Computed values

CaV2O6 [C2/c], Sn substituting for V, 1 in 8 | DFT (PBEsol) | total spin moment ms of the cell: 1 Bohr magnetons | highest spin moment of any atom: 0.597 Bohr magnetons
powellite (CaMoO4), As_O defect, 1/16 substitution | r²SCAN+rVV10 | total spin moment ms of the cell: 1 Bohr magnetons | highest spin moment of any atom: 0.346 Bohr magnetons
MgVO3 [Cmcm], Zn_V defect, x_Zn = 25% | r2SCAN meta-GGA | total spin moment ms of the cell: 1 Bohr magnetons | highest spin moment of any atom: 0.743 Bohr magnetons
KLi2As [Pmmn], Mn_Li defect, 1/32 substitution | DFT (PBEsol) (remark: doubtful: the moment doesn't fit the electron count, so bands are partly filled on this k-mesh) | total spin moment ms of the cell: 4.25 Bohr magnetons | highest spin moment of any atom: 3.687 Bohr magnetons
LuVO4 [C2/c], Pt substituting for Lu, 1 in 4 | WC | total spin moment ms of the cell: 1 Bohr magnetons | highest spin moment of any atom: 0.523 Bohr magnetons
CeS2 [P4/nmm], I_S defect (8-fold site), 1/16 substitution | r2SCAN meta-GGA (remark: doubtful: the cells may be in different spin or electronic states, so their differences needn't come from the stated change) | total spin moment ms of the cell: 7.353 Bohr magnetons
GaS [R-3m], Ge_Ga defect, 1/14 substitution | r²SCAN+D3(BJ) | total spin moment ms of the cell: 1 Bohr magnetons | highest spin moment of any atom: 0.167 Bohr magnetons
Na2CrO4 [I-42m], neutral Na vacancy, 28-atom cell | DFT-LDA | total spin moment ms of the cell: 1 Bohr magnetons | highest spin moment of any atom: 0.108 Bohr magnetons
FeCo5 [P-62m], Ru_Fe defect, 1/6 substitution | BEEF-vdW (remark: doubtful) | total spin moment ms of the cell: 61.44 Bohr magnetons
Sr3AlO4H [I4/mcm], V_Al[0] defect, 36-atom supercell | r2SCAN meta-GGA | total spin moment ms of the cell: 3 Bohr magnetons | highest spin moment of any atom: 0.721 Bohr magnetons
K2MgCl2I2 [I4/mmm], S substituting for Cl, 1 in 10 | SCAN+rVV10 | total spin moment ms of the cell: 0.999 Bohr magnetons | highest spin moment of any atom: 0.459 Bohr magnetons
FrAuSe [Cmcm], V_Au[0] defect, 24-atom supercell | DFT-LDA (remark: doubtful: the moment doesn't fit the electron count, so bands are partly filled on this k-mesh) | total spin moment ms of the cell: 0.617 Bohr magnetons | highest spin moment of any atom: 0.068 Bohr magnetons
CuZn2P2O8 [P-1], V_Zn[0] defect, 26-atom supercell | LDA+U | total spin moment ms of the cell: 0.000 Bohr magnetons | highest spin moment of any atom: 0.033 Bohr magnetons
Sr3SiO5 [P4/ncc], In_Sr defect (6-fold site), 1/12 substitution | r²SCAN+D3(BJ) | total spin moment ms of the cell: 1 Bohr magnetons | highest spin moment of any atom: 0.183 Bohr magnetons
CuSiF6 [P-1], V_F[0] defect (site 1 of 3), 32-atom supercell | r²SCAN+D4 (remark: doubtful: the moment doesn't fit the electron count, so bands are partly filled on this k-mesh) | total spin moment ms of the cell: 1.754 Bohr magnetons | highest spin moment of any atom: 0.717 Bohr magnetons
Mg3S2Se [Cc], neutral Mg vacancy (site 3 of 3), 48-atom cell | r²SCAN+rVV10 | total spin moment ms of the cell: 2 Bohr magnetons | highest spin moment of any atom: 0.479 Bohr magnetons
CsRbAg2HfSe4 [P2], Ta_Hf defect, 1/4 substitution | r2SCAN meta-GGA | total spin moment ms of the cell: 1 Bohr magnetons | highest spin moment of any atom: 0.526 Bohr magnetons
Ba2Mn2As2O [C2/m], neutral H interstitial, 28-atom cell | DFT (PBEsol) | total spin moment ms of the cell: 1 Bohr magnetons | highest spin moment of any atom: 3.177 Bohr magnetons
NbBr2I2 [Immm], Se_Br defect, 1/12 substitution | rVV10 | total spin moment ms of the cell: 1 Bohr magnetons | highest spin moment of any atom: 0.458 Bohr magnetons
InNbO4 [P2/c], Ag substituting for In, 25% Ag | vdW-DF (remark: doubtful: the cells may be in different spin or electronic states, so their differences needn't come from the stated change) | total spin moment ms of the cell: 1.996 Bohr magnetons
Sr3Al3Ge2SbO14 [P321], Ag substituting for Sr, 1 in 6 | HLE17 | total spin moment ms of the cell: 1.009 Bohr magnetons | highest spin moment of any atom: 0.269 Bohr magnetons
La2Ni2O5 [C2/c], N_O defect (4-fold site), 1/20 substitution | r2SCAN meta-GGA | total spin moment ms of the cell: 7.01 Bohr magnetons | highest spin moment of any atom: 1.549 Bohr magnetons
kagome-staircase Ni3V2O8, Nb_V defect, 1/4 substitution | vdW-DF2 | total spin moment ms of the cell: 12 Bohr magnetons | highest spin moment of any atom: 1.529 Bohr magnetons
HSbS2 [P-1], V_Sb[0] defect, 32-atom supercell | rVV10 (remark: doubtful: the moment doesn't fit the electron count, so bands are partly filled on this k-mesh) | total spin moment ms of the cell: 0.775 Bohr magnetons | highest spin moment of any atom: 0.093 Bohr magnetons